{"compound": "a-HfO2 functionalized with OH at 6.7 groups/nm²", "system": "surface Hf atom (bonded to 7 O, and to F of the adsorbate; 3.7 Å below the adsorbate-free surface's top heavy atom) beside intact adsorbed ClF3, at a coverage of 0.84/nm²", "method": "r2SCAN on r2SCAN+rVV10 geometries", "remark": "one small patch, and a learned potential made the glass; at best metastable, as a reacted form is lower", "initial-state Bader charge of Hf (no core hole) [e]": 2.67, "Bader charge on Hf in the core-hole state, including the charge of the hole [e]": 2.81}